Calculations on the aqueous cleavage of the Si-H bond of Si(GeH3)(SiH3)2-H (a cluster model of SiGe) by water (3 further explicit waters, in pure water, associative path) with r2SCAN-D4/SMD//B3LYP-D4 (remark: this method missed its lab check; the change with temperature is unreliable) yield a log10 of the Eyring rate per bond in s⁻¹ (80 °C, in pure water) of -6.0 and a log10 of the Eyring rate per bond in s⁻¹ (160 °C, in pure water) of -4.1.